Computed values

CH3C(CH2)N* on CoSi2(111) (Si-terminated) with 2.7 Co per nm² pre-adsorbed, periodic surface cell of 1.12 square nanometres; RPBE//rev-vdW-DF2 (remark: the same calculation in rev-vdW-DF2 missed its lab check on clean surfaces); formation energy w.r.t. CH4(g) + NH3(g) + H2(g): 3.69 eV; ΔΔE_ads vs. clean surface (positive = weaker binding): 0.27 eV
monoclinic HfO2(-111) with oxygen replaced by sulfur at 5.3 per nm², starting from the clean surface, recoil ejection of HfS3 from the surface, HfS3 kicked as a unit along the outward surface normal, shared ligands included, bound by 3 Hf-O and 5 S-Hf bonds, Hf 1.44 Å below the topmost atom, 1.31 nm² supercell, T = 0 K; RPBE on r2SCAN geometries (remark: not checked against measurements); rigid separation energy of neutral HfS3 from the surface (no atoms relaxed): 14.22 eV
attack of OH⁻, accompanied by N(CH3)4⁺, that cleaves the Si–N bond of Si(CH3)(NH2)2-NHSiH3 (a molecular model of SiCN) in water, with 3 extra water molecules treated explicitly, 1 mol L⁻¹ preassembled etchant, via an associative pathway; ωB97M-V/C-PCM//B3LYP-D4 (remark: this method missed its lab check); ΔGRC relative to isolated reactants (T = 25 °C): 29.2 kJ mol⁻¹; Gibbs free energy of the first transition state (Si-O bond formation) relative to the separated reactants at 25 °C: 79.4 kJ mol⁻¹; ΔG(INT) vs. separated reactants (adduct, 25 °C): 40.3 kJ mol⁻¹; Gibbs free energy of TS2 (Si–N bond cleavage with H transfer) relative to the separated reactants at 25 °C: 79.5 kJ mol⁻¹; ΔG of the product complex vs. separated reactants (25 °C): -21.1 kJ mol⁻¹
polar orthorhombic (Pca21) HfO2 with Na on 6.25% of the cation sites and compensating vacancies on 4.69% of the O sites, zero stress, single Hf30Na2O61 SQS, single domain, axis 1 ∥ long axis, axis 3 ∥ P (fluorite reference); HSE06 hybrid DFT (remark: not checked against measurements; the polar phase is strongly distorted; functionals disagree widely); piezoelectric tensor component e33: 0.00 C m⁻²
4H-silicon carbide, rhodium at the silicon position (Rh_Si), 4H polytype, charge -1, spin 1, on the hexagonal site of Si, about Cs symmetry, nucleus: Si with 4 C at 1.84 to 1.90 Å, 3.1 Å from the atom with the most spin, mean of 2 alike; PBEsol on HSE06 geometries (remark: the ground state is unsure; the isotropic part lacks core polarization); ²⁹Si a_iso: -12.7 MHz; A_dip(²⁹Si) (A∥ = A_iso + 2A_dip): -0.52 MHz
c-boron phosphide, arsenic interstitial (As_i), q = +1, n_def = 1 × 10²⁰ cm⁻³, no scattering by free carriers; HSE06 (partly with r2SCAN force constants) + T-matrix and Boltzmann transport (remark: the same calculation in r2SCAN missed its lab check on dopants that give free carriers; from a small supercell, whose images affect the defect strongly); suppression of the phonon thermal conductivity at 300 K: 76 %; increase in thermal resistivity at 300 K: 6.0 m K/kW
diamond cubic silicon, oxygen–gold complex (O_i–Au_Si), spin state with total moment 1 μB for defect charge 0 and 0 μB for defect charge -1; HISS (remark: such values missed their lab check); vertical emission energy for radiative electron capture at charge state 0: 0.41 eV; vertical electron photoionization energy of the defect in charge state -1: 0.70 eV; Eem^vert (h⁺ capture, initial q = -1): 0.72 eV; E_opt (vertical), hole photoionization to the valence band from charge 0: 1.01 eV
zinc-blende ZnSe in F-43m, indium–aluminum complex (In_Zn–Al_Zn), charge state 0; r2SCAN meta-GGA; Bader partial charge q on one selenium atom lying 2.2 Å from the defect center: -1.07 e; avg. Bader charge (2 Se sites, 3.1 Å from defect center): -0.82 e; avg. Bader charge (2 Zn sites, 3.4 Å from defect center): 0.80 e; avg. Bader charge (2 Se sites, 3.4 Å from defect center): -1.03 e; Bader partial charge q on one selenium atom lying 3.7 Å from the defect center: -0.80 e; Bader partial charge q on one selenium atom lying 4.0 Å from the defect center: -0.81 e
hydroxylated anatase TiO2(001) surface (4.7 terminal OH/nm²), Ti atom (in C8H19O3Ti; bonded to 3 O, and to 2 O of the surface) of the adsorbed product of the step O-Ti(OtBu)3* + H2O → O-Ti(OH)(OtBu)2* + tBuOH (earlier: Ti(OtBu)4 binds at O-H and loses OtBu as tBuOH), θ = 0.78 nm⁻²; HSE06 ΔSCF on r2SCAN+rVV10 geometries (remark: its lab check passed, but had no case like this; the real surface's full reconstruction is left out; the product may have lower forms; less sure for a transition metal in a compound); Ti 2p3/2 CLS relative to the substrate component: -0.72 eV
OsAl in Pm-3m, free-standing 0.64 nm thick (110) film, 3-layer slab; RPBE on rescaled r2SCAN geometries; g(EF), electronic density of states per atom at the Fermi level: 1.13 states/(eV atom)
clean (111) surface of iridium, C atom (in C8H20N2Si; bonded to 2 H, N and C; one of 4 alike) of reacted SiH2(NEt2)2 (split into C8H20N2Si (on Ir) and 2 × H (on Ir)), θ = 0.63 nm⁻²; PBEsol ΔSCF on r2SCAN+rVV10 geometries (remark: its lab check passed, but had no case like this; other products may be lower; a charge-transfer final state, so the main line may lie higher); EB(C 1s) (EF = 0, calibrated to one experimental line): 285.79 eV
rutile GeO2 (P42/mnm) with Sb on 6.25% of the Ge sites (2.2×10²¹ cm⁻³), periodic array of neutral dopants, at the undoped r2SCAN lattice, no spin-orbit coupling; r2SCAN meta-GGA (remark: the same calculation in HSE06 missed its lab check); Fermi energy EF above the valence-band maximum (VBM): 3.887 eV; doping-induced increase in optical bandgap: 1.735 eV; optical (conductivity) effective mass of electrons: 0.564 m_e; bare plasma energy: 2.34 eV
wurtzite gallium nitride in P63mc, lithium–cadmium complex (Li_i–Cd_Ga), charge state 0; r2SCAN meta-GGA; avg. Bader charge (2 N sites, 1.7 Å from defect center): -1.64 e; avg. Bader charge (4 Ga sites, 2.7 Å from defect center): 1.58 e; Bader partial charge q on one nitrogen atom lying 2.7 Å from the defect center: -1.62 e; Bader partial charge q on one nitrogen atom lying 2.8 Å from the defect center: -1.66 e; Bader partial charge q on one nitrogen atom lying 2.9 Å from the defect center: -1.58 e; Bader partial charge q on one nitrogen atom lying 3.0 Å from the defect center: -1.58 e
wurtzite beryllium oxide, lithium at the beryllium position (Li_Be), spin state with total moment 2 μB for defect charge +1 and 1 μB for defect charge 0; HSE06 hybrid DFT; ΔQ (+1/0): 1.00 amu^½ Å; ΔR_max between charge states +1 and 0: 0.15 angstrom
alpha-alumina, vacancy–zinc complex (V_O–Zn_Al), charge +2, spin 1/2, about C1 symmetry, nucleus: Zn with 5 O at 1.90 to 2.01 Å, part of the defect, 2.0 Å from the atom with the most spin; HSE06 hybrid DFT (remark: the isotropic part lacks core polarization); a_iso(⁶⁷Zn): -108 MHz; axial component (A∥ − A_iso)/2 of the ⁶⁷Zn hyperfine tensor: -19.3 MHz
O_i near the a-HfO2/a-InGa3Zn2O8 interface, 1.1 Å deep in a-InGa3Zn2O8 from interface 1, 1 Hf + 1 O bonded in charge state +2, 1 Ga + 1 Hf + 1 In bonded in charge state -2; HISS (remark: one site in one model; shallow levels aren't counted; includes a wider rearrangement of the stack); most stable defect charge state with the Fermi energy at the amorphous InGa3Zn2O8 valence-band edge: 2 e; stable charge state with the Fermi level at the conduction band minimum of a-InGa3Zn2O8: -2 e
one Co interstitial in carbon-doped oxide (SiCOH) with one in four bridges being CH2, charge: 0, configurational average over supercells; r2SCAN meta-GGA (remark: the glass is a bond-switching model; an electronic state is unsure); Bader charge on the cobalt (Co) atom at the migration transition state: 0.62 e; total spin moment at the transition state (TS) of the hop: 3 Bohr magnetons; Co nearest-neighbor distance at the top of the migration barrier: 1.51 angstrom; E_strain(TS) of the amorphous host, migration: 3.09 eV
reaction Si2H6* → 2 SiH3* on Si-terminated C54-TiSi2(111) precovered with 1.7 C6H6 per nm², periodic surface cell of 1.82 square nanometres; rev-vdW-DF2 (remark: the saddle is mainly another motion than the bond's breaking; further bonds break past the saddle); dTS(Si–Si) of the breaking bond: 2.81 angstrom; imaginary frequency of the transition state (magnitude, rigid slab): 587 cm^-1; q_ads(TS), net Bader charge: -0.62 e; zero-point energy contribution to the forward activation barrier: -0.04 eV
amorphous SiOₓ with x = 1.75 (modelled as Si40O70), one He atom, at one cell's bottleneck, in a ring of 7 Si and 6 O atoms, centred 2.45 Å from the nearest atom of the undisturbed glass, closest contact He to O 2.52 Å, at the transition state; r2SCAN+rVV10 (remark: the glass is a bond-switching model); Bader topological charge of He: -0.01 e; maximum displacement d_max of any glass atom: 0.07 angstrom; strain energy stored in the glass: 0.01 eV
Si0.5Ge0.5(100)-(2×1), with one F on each dimer atom, etch step (*Ge)GeF3 + *Ge-F → *Ge + *Ge + GeF4(g) (GeF4 leaving, with a neighbour's F; once the site has reacted with 2 F2), 1.22 nm² cell; RPBE//r2SCAN+rVV10 (remark: r2SCAN+rVV10 missed its lab check on desorption; one random arrangement of the alloy); ΔE to the separated products: 0.06 eV; ΔE_des of the gaseous product: -0.30 eV
an N vacancy with added 2 H near the interface of Si3N4 on Si(001), 2.1 Å into the amorphous Si3N4 from interface 1; HSE06 hybrid DFT (remark: one site in one model); net spin polarization N↑ − N↓ in charge state +1: 0.00 Bohr magnetons
solid Os(cod)(C7H7F) (C7H7F has SMILES Cc1ccc(F)cc1), disordered molecular solid treated as ordered, P21/c symmetry, primitive cell of 4 formula units, packing assumed from the corresponding ruthenium compound; rev-vdW-DF2 (remark: this method missed its lab check on differences between like compounds; probably too high, as the crystal has no thermal expansion or disorder); Δ_subS at 298 K and 1 bar: 217 J/(mol K)
solution-phase equilibrium [Hg(C3H3O4)(H2O)4]⁺ ⇄ [Hg(C3H3O4)(OH)(H2O)2] + H⁺ + H2O (solvent: water), ligand, in any protonation state: malonate; ωB97M-V/SMD//B3LYP-D4 with 12 explicit outer waters (remark: this method missed its lab check; the method's mean absolute error on like measurements is 1.6 log units); dissociation constant (pKa, 25 °C): 4.9; standard Gibbs free energy change for the reaction at 25 °C: 28.1 kJ mol⁻¹
amorphous ternary oxide containing gallium and zinc in a mole ratio of 5 to 1, O atom (bonded to 3 Ga; 3.36 Å from the defect) at interstitial H (charge -1; as a hydroxyl; nearest metals Ga at 2.3 Å, Ga at 2.6 Å, Ga at 2.7 Å, Zn at 3.0 Å and Ga at 3.2 Å); r2SCAN meta-GGA (remark: not checked against measurements; a learned potential made the glass; metals trap two of the electrons; includes a lasting rearrangement of the glass; without the cell's charged background, about 0.2 eV higher per unit of positive charge; with the core hole its sign may differ); O 1s XPS binding energy shift (initial-state approximation) referenced to the mean of all O sites in the defect-free film: -0.40 eV; O 1s binding energy shift without final-state effects, relative to the same atom in the absence of the defect: -0.39 eV